Calculated properties

formula; symmetry; case; functional; electronic density of states near the Fermi level (within about 0.4 eV) [states/eV per atom]
Hf5Te8; C2/m; neutral B interstitial, 26-atom cell; vdW-DF-cx; 0.480
Al2Cu2Pt; P3m1; neutral point defect V_{Pt}, 30-atom host supercell; HSE06; 0.303
AgRh4La2As3; C222; point defect Pd_{Rh} (site 2 of 3), substitution level 1/12; r2SCAN; 0.543
In2Y6CO; Fm-3m; neutral point defect In_{i}, 30-atom host supercell; r2SCAN+rVV10; 0.463
ReZrSe4; P-1; -; rVV10; 0.512
Ga6Ta10C; P-31m; -; PBEsol; 0.462
CaSi3; I4/mmm; point defect Bi_{Si} (site 2 of 2), substitution level 1/48; GAM; 0.338
Ga3RuSc; Pm-3m; -; r2SCAN; 0.337
HfZr3CN3; P4mm; Pb substituting for Zr (next to 6 N), 1 in 12; HSE12; 0.213
Co5La2B4; Fmmm; point defect Rh_{Co} (site 2 of 3), substitution level 1/15; HSE06; 0.245
CoWGe2Si2; P4/mmm; -; r2SCAN+SOC; 0.300
Nb2AlC MAX phase; P63/mmc; -; HISS; 0.272